First-principles data

## OsSn2 [Cmce]
r2SCAN results
bulk modulus B0: 122 GPa

## orthorhombic ZnCu2Li6Ge3 [Imm2]
r²SCAN+rVV10 results
bulk modulus B0: 66 GPa

## orthorhombic W3Lu2O12 [Pbcn]
r2SCAN results
bulk modulus B0: 35 GPa

## tetragonal Cu4HfSc [P4/mmm]
PBEsol results
bulk modulus B0: 132 GPa

## orthorhombic MgB2C2 [Pnnm]
r2SCAN results
bulk modulus B0: 147 GPa

## orthorhombic GeOsS [Pmn21]
r²SCAN+rVV10 results
bulk modulus B0: 182 GPa

## trigonal Re2W3Ti [P-3m1]
r2SCAN results
bulk modulus B0: 307 GPa

## Zn(OH)2·H2O [P1]
r2SCAN results
bulk modulus B0: 29 GPa

## LiAg2SbSeS3 [P1]
r2SCAN results
bulk modulus B0: 41 GPa

## orthorhombic RhSiSe [Pbca]
r²SCAN+rVV10 results
bulk modulus B0: 143 GPa

## tetragonal WTiCu4Li2Te8 [I-4m2]
r2SCAN results
bulk modulus B0: 20 GPa

## wurtsalt ZrZnN2
r2SCAN results
bulk modulus B0: 193 GPa